{"formula": "InGaAl₂S₆", "sg": "R3, rhombohedral", "xc": "WC", "remark": "doubtful: it includes the strain energy of another functional's geometry", "energy of mixing ΔE_mix (reference states: InAlS₃ and GaAlS₃, both in space group R3c) [meV/atom]": 4.354}